* tetragonal HfW₂N in P4/nmm, no. 129: PET-OMAD-S (machine-learned potential) elastic constant C44 132.5 GPa, Poisson's ratio (Hill average) 0.284, longitudinal speed of sound in a polycrystal 5.195 km/s, transverse speed of sound in a polycrystal 2.854 km/s, elastic Debye temperature 396.2 K
* rhombohedral RbNa₂P in R3m, no. 160: DFT-r2SCAN formation energy -0.38 eV per atom
* wolframite-type nickel molybdate, -2% biaxial strain in the (001) plane: DFT-HSE06 magnetic moment 0.33 μB per atom
* CaAgTeF in P4/nmm, +0.5% uniaxial strain along [001]: DD-r²SCANH computed band gap 2.54 eV